{"formula": "Si(111) with one H on each top Si atom", "case": "etch step (*Si)3SiH + Br2(g) → (*Si)2SiHBr + *SiBr (Br2 breaking the Si-Si back bond), 1.15 nm² slab cell", "xc": "RPBE//r2SCAN+rVV10", "remark": "not checked against measurements", "adsorption energy of the reactant in the initial state, negative when bound [eV]": 0.10}